DFT results

Q: What does TPSSh give for As2CoO6 in P-31m (remark: not the ground state)?
A: The volume per atom is 10 A^3/atom.

Task: estimate the PBEsol result for N5Nb2Ta3 in P-6m2.
Answer: lowest optical-branch frequency at the BZ center (negative for an imaginary mode) 93.74 cm-1

Task: estimate the PBEsol result for AsB2P in P-4m2.
Answer: volume per atom 13 A^3/atom

Q: What does PET-OMAD-S (machine-learned potential) give for AgNTi2Zr in P4/mmm (remark: without LO-TO splitting)?
A: The maximum zone-center phonon frequency (no LO-TO splitting) is 634 cm-1.

Task: estimate the HSE06 result for Al3Cu2RhZr3 in P-62m.
Answer: volume per atom 17 A^3/atom

Task: estimate the HSE06 result for CaCo4Ge4Sr in Cmmm.
Answer: electronic DOS in a window of about ±0.2 eV centered on the Fermi energy 0.218 states/eV per atom

Task: estimate the r2SCAN result for AlIn3N4 in P-43m.
Answer: calculated direct band gap 0.873 eV

Task: estimate the PET-OMat-S (machine-learned potential) result for AsNi2PRh2 in P4mm.
Answer: lowest optical-branch frequency at the BZ center (negative for an imaginary mode) 96.41 cm-1